LAK on r²SCAN geometries gives an O atom (bonded to 2 In and 1 Ga at 1.83 to 2.17 Å) in amorphous multicomponent oxide with In, Ga and Zn cations in a mole ratio of 2:1:1 (defect-free quenched configuration #7) (remark: such values missed their lab check; a learned potential made the glass) a ¹⁷O quadrupole coupling constant (C_Q) of 5.57 MHz.